amorphous oxide with a metal composition of In:Ga:Zn = 2:1:3, O atom (of a hydroxyl; neighbours Ga at 2.00 Å (which has 5 O), Zn at 2.04 Å (4 O), In at 2.35 Å (6 O); H at 0.974 Å; 0.97 Å from the defect) at interstitial H (charge +1; as a hydroxyl; nearest metals Ga at 2.4 Å, In at 2.5 Å, Zn at 2.6 Å, Zn at 2.7 Å and In at 3.2 Å) / HSE06 on r2SCAN geometries (remark: such values missed their lab check; a learned potential made the glass; includes a lasting rearrangement of the glass) / ¹⁷O C_Q -5.58 MHz / quadrupolar asymmetry parameter ηQ 0.27
a shorted capacitor of polar (Pca21) Hf0.5Zr0.5O2 (111) between Ru(0001) electrodes, 6 cation planes thick, ordered alloy, hcp Ru strained to fit the film, abrupt single-domain model, polarization counted from cubic fluorite, with Ge in place of all the outermost cations at its top interface, polarized away from the top interface / RPBE on r2SCAN+rVV10 geometries (remark: the same calculation in HSE06 missed its lab check) / electron barrier Φe at the interface with negative bound polarization charge 2.22 eV / electron barrier height for polarization directed toward the interface 1.82 eV / Φp (P pointing away from the interface) 1.82 eV / hole injection barrier at the electrode to which the polarization points 2.21 eV